Task: estimate the r²SCAN+rVV10 result for HgIn4Te3 (P2/c, no. 13).
Answer: K_0 40 GPa

Task: estimate the r²SCAN+U result for VBO4 (P2/c, no. 13).
Answer: K_0 27 GPa